Computed values

## cubic Y₂O₃, complex of interstitial oxygen and interstitial oxygen (Oᵢ–Oᵢ), spin-1/2 center with charge +1 and roughly C1 symmetry
r²SCAN on HSE06 geometries results
net spin on all the O atoms: 1.01 electrons
net spin on all the Y atoms: -0.01 electrons

## monoclinic ZrO2 (space group P21/c), Se on O's site, charge +1, spin 1/2, on the O site with 3 Zr at a mean 2.09 Å, about C1 symmetry
DD-PBE0 on HSE06 geometries results
remark: this charge is never the stable one
net spin on all the O atoms: 0.42 electrons
net spin on all the Se atoms: 0.53 electrons
net spin on all the Zr atoms: 0.05 electrons

## anatase TiO2 (space group I41/amd), Y on Ti's site, charge 0, spin 1/2, about C2v symmetry
r²SCAN on HSE06 geometries results
remark: a lower, rearranged state exists
net spin on all the O atoms: 1.05 electrons
net spin on all the Ti atoms: -0.05 electrons
net spin on all the Y atoms: 0.00 electrons

## tetragonal TiSrO₃ (space group I4/mcm), zinc dopant on a titanium site (Zn_Ti), spin-1/2 center with charge -1 and roughly C1 symmetry
PBEsol on HSE06 geometries results
remark: this charge is never the stable one; some of the distortion may be the host's own
net spin on all the O atoms: 1.01 electrons
net spin on all the Sr atoms: -0.01 electrons
net spin on all the Ti atoms: -0.04 electrons
net spin on all the Zn atoms: 0.04 electrons